Computed values

cubic CoFeTiSi [F4̄3m, no. 216] by vdW-DF => electronic density of states near the Fermi level (within about 0.2 eV) 0.494 states/eV per atom, average Fermi velocity 2.214 10⁵ m/s, spin polarization around the Fermi energy 98.73 %, largest on-site spin moment 0.591 μ_B
trigonal ordered Si₀.₅Sn₀.₅ [P3m1, no. 156], (101̄0) biaxial strain, ε∥ = +2.4%, ε⊥ = 0 by HSE => calculated energy band gap 0.00 eV